Q: What does r2SCAN give for an In atom (neighbours O at 2.10, 2.10, 2.22, 2.23, 2.23 and 2.24 Å; nearest metal Ga at 3.02 Å; 5.2 Å from the defect) at an O vacancy holding one H (charge 0; as H on metal; the missing O was bonded to 1 In, 1 Ga and 1 Zn; nearest metals In at 2.1 Å, Zn at 2.1 Å, Ga at 3.0 Å, Ga at 3.5 Å and Zn at 3.7 Å) in reduced-density amorphous InGaZnO4 (ρ = 4.75 g cm⁻³) (remark: not checked against measurements; a learned potential made the glass; this method's Ga and In couplings were 30 to 70% too small in two measured radicals; the isotropic part lacks core polarization; this form is never the stable one in HSE06)?
A: The isotropic ¹¹⁵In hyperfine coupling is 69.3 MHz, the principal ¹¹⁵In hyperfine value (smallest in size) is 66.0 MHz, the principal ¹¹⁵In hyperfine value (middle in size) is 66.6 MHz and the principal ¹¹⁵In hyperfine value (largest in size) is 75.1 MHz.